Mg2CdO3 [P-3m1], (10-10) surface, 10.8 Å film by PBE0 → conduction band minimum below the vacuum level 3.08 eV
Sn3SSe5 [Cm, monoclinic], 2D sheet, 1-layer by PBEsol+D3 (remark: doubtful) → conduction band minimum below the vacuum level 5.04 eV
Ge2SSe [P2_1/m, monoclinic], 2D sheet, 1-layer by rev-vdW-DF2 → conduction band minimum below the vacuum level 3.48 eV
ferroelectric orthorhombic ZrO2, (100) surface plane, 7.9 Å thick film by r2SCAN → conduction band minimum below the vacuum level 3.54 eV [experiment: ZrO2 (phase not stated): electron affinity = 2.07 eV]